{"compound": "θ-TaN(0001), with a full layer of NH in the places of the next N", "system": "band of the antisymmetric Ta-N stretch of NH bonded to three Ta (mixed with the skeletal bend at NH bonded to three Ta; the higher in wavenumber of 2 such; 7 modes per cell), A_cell = 0.9 nm²", "method": "PBEsol", "remark": "such values missed their lab check in r2SCAN+rVV10; an idealized termination", "intensity-weighted average harmonic wavenumber [cm^-1]": 501}
{"compound": "SiO2/4H-SiC(11-20) structure after nitridation", "system": "Si atom (bonded to 1 H at 1.79 Å and 3 C at 1.83 to 1.86 Å; bonded to the added H; 3.9 Å into the 4H-SiC from the interface) at interstitial H (charge +1; 3.3 Å into the 4H-SiC from the interface) in a stack", "method": "HSE06 ΔSCF", "remark": "atoms' shifts narrowly missed their lab check; one small model of the interface; the frozen core made Si's shifts 12% too large in test molecules", "ΔBE(Si 2p) vs. the interior average of defect-free 4H-SiC [eV]": 1.20}
{"compound": "amorphous In-Ga-O with In:Ga = 2:1", "system": "O atom (of those within 4 Å) whose 1s level changes most at interstitial H (charge -1)", "method": "LAK on r2SCAN geometries", "remark": "such values missed their lab check; a learned potential made the glass; some sites aren't minima in HSE06; some sites include a lasting rearrangement of the glass; most sites probably have a lower form", "average absolute ¹⁷O quadrupole coupling constant C_Q for 32 sites [MHz]": 3.68, "minimum magnitude of the ¹⁷O quadrupolar coupling constant C_Q over 32 sites [MHz]": 1.59, "maximum magnitude of the ¹⁷O quadrupolar coupling constant C_Q over 32 sites [MHz]": 6.33, "site-to-site variation in the absolute ¹⁷O quadrupole coupling constant C_Q (1σ, 32 sites) [MHz]": 1.31, "mean magnitude of the ¹⁷O quadrupolar coupling constant C_Q over the 10 sites coordinated by 2 In and 1 Ga [MHz]": 4.38, "mean magnitude of the ¹⁷O quadrupolar coupling constant C_Q over the 3 sites coordinated by 2 In and 2 Ga [MHz]": 2.22}
{"compound": "Ti", "space_group": "#194", "system": "[1-100]-oriented open step edge on the (0001) face, single-layer height, without reconstruction", "method": "RPBE on rescaled PBEsol geometries", "remark": "not checked against measurements; fitted to a few narrow terraces", "prefactor A of the repulsive energy per unit length A/w² between steps a distance w apart [meV Å]": 300}
{"compound": "amorphous In-Ga-Zn-O (In:Ga:Zn = 1:4:1)", "system": "Ga atom (bonded to 5 O; 3.76 Å from the defect) at an O vacancy (charge +2; the missing O was bonded to 2 Ga and 1 Zn; nearest metals Ga at 2.0 Å, Ga at 2.3 Å, Ga at 2.6 Å, Zn at 2.7 Å and In at 3.4 Å)", "method": "r²SCAN", "remark": "not checked against measurements; a learned potential made the glass; includes a lasting rearrangement of the glass; without the cell's charged background, about 0.2 eV higher per unit of positive charge; with the core hole its sign may differ", "initial-state Ga 1s core-level binding energy shift relative to the Ga average in the defect-free film [eV]": 0.21, "initial-state chemical shift of the Ga 1s XPS binding energy from the same atom's defect-free value [eV]": 0.16}
{"compound": "initially bare Ge(100), with buckled dimers (p(2×2)), after adsorbing 12.5 I per nm²", "system": "removal of one surface atom as GeI2(g), 1.28 nm² cell", "method": "rev-vdW-DF2//r2SCAN+rVV10", "remark": "not checked against measurements; a lower structure may exist; a rebuilt layer, which a real surface needn't reach; an upper bound", "E_rem, lowest value among the sites found, any ligands sourced from the surface [eV]": 1.07}
{"compound": "amorphous In-Ga-Zn-O (In:Ga:Zn = 1:2:1)", "system": "O atom (bonded to 2 Ga and 1 Zn; 3.66 Å from the defect) at interstitial H (charge +1; as a hydroxyl; nearest metals Ga at 2.4 Å, Ga at 2.5 Å, In at 2.6 Å, Ga at 2.7 Å and In at 3.0 Å)", "method": "LAK on r2SCAN geometries", "remark": "such values missed their lab check; a learned potential made the glass", "C_Q (e²qQ/h) of ¹⁷O [MHz]": 4.83}
{"compound": "bare Mo(110) surface", "system": "loss peak (mostly the C-H stretch of CH3 bonded to N; the lower in wavenumber of 2 such) in the infrared difference spectrum (after less before, reacting groups only, field normal to the surface, 20 cm-1 line width) of the step NMe2* + H* → HNMe2 (earlier: HNMe2 dissociates at a bond to H), A_cell = 1.1 nm²", "method": "r2SCAN+rVV10", "remark": "such values missed their lab check in r2SCAN+rVV10; the product may have lower forms", "harmonic vibrational frequency [cm^-1]": 2871}